r²SCAN on HSE06 geometries predicts that C on Al's site in alpha-Al2O3 (R-3c) (charge 0, spin 1/2, about C3 symmetry, nucleus: O with 3 Al at 1.76 to 1.86 Å, 2.63 Å from the atom with the most spin, mean of 3 alike) has a quadrupolar coupling constant χ of oxygen-17 of 3.23 MHz and a net unpaired spin inside the atomic Voronoi polyhedron of 0.014 electrons. r²SCAN on HSE06 geometries predicts that the Hf-vacancy pair (Hf<sub>Si</sub>–Va<sub>O</sub>) in low quartz (silicon dioxide) (charge +1, spin 1/2, about C1 symmetry, nucleus: O with 2 Si at 1.59 to 1.65 Å, 1.59 Å from the atom with the most spin) (remark: this charge is never the stable one) has a quadrupolar coupling constant χ of oxygen-17 of -4.93 MHz and a net unpaired spin inside the atomic Voronoi polyhedron of 0.078 electrons. r²SCAN on HSE06 geometries gives Hf-site Y (Y<sub>Hf</sub>) in m-hafnium dioxide (charge +1, spin 1, about C1 symmetry, nucleus: O with 3 Hf at 2.09 to 2.25 Å and 1 O at 2.38 Å, 3.87 Å from the atom with the most spin) (remark: a lower, rearranged state exists) a quadrupolar coupling constant χ of oxygen-17 of -6.98 MHz and a net unpaired spin inside the atomic Voronoi polyhedron of 0.428 electrons. DD-PBE0 on HSE06 geometries predicts that Si on Hf's site in HfSiO4 (I41/amd) (charge +2, spin 1, about C1 symmetry, nucleus: O with 1 Si at 1.64 Å and 2 Hf at 2.15 to 2.23 Å, 4.46 Å from the atom with the most spin) (remark: a lower, rearranged state exists; the sign means little, as η is near 1) has a quadrupolar coupling constant χ of oxygen-17 of 2.10 MHz. r²SCAN on HSE06 geometries gives Ge on Ga's site next to a vacancy of Ga in β-Ga2O3 (C2/m) (charge -1, spin 1/2, on the Ga site with 4 O at a mean 1.84 Å and the Ga site with 4 O at a mean 1.84 Å, about Cs symmetry, nucleus: O with 3 Ga at 1.84 to 1.96 Å, 2.47 Å from the atom with the most spin) (remark: this charge is never the stable one) a quadrupolar coupling constant χ of oxygen-17 of 5.60 MHz and a net unpaired spin inside the atomic Voronoi polyhedron of 0.053 electrons. r²SCAN on HSE06 geometries gives Ga-site Rh (Rh<sub>Ga</sub>) in indium gallium zinc oxide (P2/m, monoclinic) (Ga and Zn ordered in rows, charge +1, spin 1/2, about Cs symmetry, nucleus: O with 1 Rh at 1.86 Å and 2 Zn at 2.06 Å, 1.86 Å from the atom with the most spin) a quadrupolar coupling constant χ of oxygen-17 of -8.71 MHz and a net unpaired spin inside the atomic Voronoi polyhedron of 0.121 electrons. r²SCAN on HSE06 geometries predicts that the N-H pair (N<sub>O</sub>–H<sub>i</sub>) in sinoite (disilicon dinitride oxide) (charge -1, spin 1/2, about Cs symmetry, nucleus: O with 2 Si at 1.62 to 1.63 Å, 3.81 Å from the atom with the most spin, mean of 2 alike) (remark: this charge is never the stable one) has a quadrupolar coupling constant χ of oxygen-17 of -5.17 MHz and a net unpaired spin inside the atomic Voronoi polyhedron of 0.004 electrons. r²SCAN on HSE06 geometries predicts that Ge on Ti's site in anatase TiO2 (I41/amd) (charge +1, spin 1/2, about Cs symmetry, nucleus: O with 1 Ge at 1.88 Å and 2 Ti at 1.93 to 2.04 Å, 2.64 Å from the atom with the most spin, mean of 2 alike) has a quadrupolar coupling constant χ of oxygen-17 of -3.53 MHz and a net unpaired spin inside the atomic Voronoi polyhedron of 0.054 electrons. r²SCAN on HSE06 geometries gives the C-H pair (C<sub>O</sub>–H<sub>i</sub>) in monoclinic zirconium oxide (P2<sub>1</sub>/c, monoclinic) (charge 0, spin 1/2, on the O site with 3 Zr at a mean 2.09 Å, about C1 symmetry, nucleus: O with 4 Zr at 2.14 to 2.27 Å, 2.63 Å from the atom with the most spin) (remark: this charge is never the stable one) a quadrupolar coupling constant χ of oxygen-17 of -0.75 MHz and a net unpaired spin inside the atomic Voronoi polyhedron of 0.026 electrons. PBEsol on HSE06 geometries predicts that O-site C (C<sub>O</sub>) in magnesia (charge +2, spin 1, about C2v symmetry, nucleus: O with 6 Mg at 2.09 to 2.16 Å, 2.78 Å from the atom with the most spin, mean of 4 alike) (remark: this charge is never the stable one; the sign means little, as η is near 1) has a quadrupolar coupling constant χ of oxygen-17 of 0.94 MHz. r²SCAN on HSE06 geometries predicts that Hf-site Ti (Ti<sub>Hf</sub>) in hafnium zirconate (Pc, monoclinic) (polar orthorhombic phase, Hf and Zr in alternate (001) planes, charge -2, spin 1, about C1 symmetry, nucleus: O with 2 Zr at 2.09 to 2.21 Å, 1 Hf at 2.13 Å and 1 Ti at 2.26 Å, 2.26 Å from the atom with the most spin) has a quadrupolar coupling constant χ of oxygen-17 of -1.34 MHz and a net unpaired spin inside the atomic Voronoi polyhedron of 0.035 electrons.